Calculations on Cs6OPo2 in P-3m1, No. 164 with r2SCAN+D3(BJ)-ATM yield a static permittivity of 9.9.

Calculations on Zn2GaFe3 in P6/mmm, No. 191 with DFT (r2SCAN) (remark: not the ground state) yield a volume of 15.3 Å³ per atom.

With optB88-vdW, we obtain for Cr3Si in Fm-3m, No. 225 (remark: doubtful) a lowest optical phonon at the zone centre (negative if imaginary) of 169.8 cm⁻¹.

Calculations on SrCaAsCl in R3m with DFT-PBEsol (remark: without LO-TO splitting) yield a top optical phonon of 207 cm⁻¹.

With hybrid DFT (HSE06), we obtain for CuCs5SbAs in R3m, No. 160 (remark: without LO-TO splitting) a top optical phonon of 244 cm⁻¹.

Calculations on Mo6W4TiZr in C2/m, No. 12 with DFT (r2SCAN) yield a volume of 16.1 Å³ per atom.

Calculations on SnSi7 in I-42m, No. 121 ((001) in-plane biaxial strain of -3%) with DFT-PBEsol yield a volume of 20.7 Å³ per atom.

Calculations on PtFrF6 in R-3m, No. 166 ((0001) in-plane biaxial strain of +2%) with PET-MAD-S 1.6 (machine-learned potential) (remark: doubtful: it relaxed to a cell whose proportions differ from the given one's by over 8%) yield a volume of 19.0 Å³ per atom.

Calculations on CdO in Fm-3m (+2.4% biaxial strain in the (001) plane) with BLYP yield a density of states within about 0.2 eV of the Fermi level of 0.232 states/eV per atom, a mean Fermi velocity of 2.104 10⁵ m/s, an energy relative to the unstrained cell of 8.049 meV/atom and a mean in-plane stress, positive in tension of 3.473 GPa.

With DD-RSH-CAM, we obtain for double perovskite Cs2AgInF6 in Fm-3m a theoretical band gap of 7.47 eV.

Calculations on ZnCd2Se3 in P3m1, No. 156 with hybrid DFT (HSE06) yield a lowest optical phonon at the zone centre (negative if imaginary) of 33.98 cm⁻¹.

Calculations on Na3TeO3F3 in R3 (at 3 GPa) with MACE-MPA-0+D3(BJ) (machine-learned potential) yield a volume of 13.0 Å³ per atom.

With hybrid DFT (HSE06), we obtain for rutile MoO2 in P42/mnm a density of states within about 0.2 eV of the Fermi level of 0.075 states/eV per atom, a spin polarisation near the Fermi level of 100 % and a largest spin moment on one atom of 1.354 μB.

Calculations on WMoO4 in Cmmm (-2.25% uniaxial strain along [001], other dimensions held) with DFT (r2SCAN) yield a density of states within about 0.2 eV of the Fermi level of 0.257 states/eV per atom, a Drude plasma energy (mean over directions) of 4.061 eV, a resistivity times mean free path, ρλ (mean over directions) of 16.98 10⁻¹⁶ Ω m² and a uniaxial stress, positive in tension of -11.96 GPa.

With evGW@r2SCAN, we obtain for SnHf3O8 in P2, No. 3 a theoretical smallest direct gap of 6.550 eV.

With hybrid DFT (HSE06), we obtain for Ga2InRuMg2 in C2/m, No. 12 (remark: doubtful: the cell and its end members may not have kept one structure) an energy of mixing from Mg2RuGa3 and Mg2RuIn3 in the R-3m structure of 20.98 meV/atom.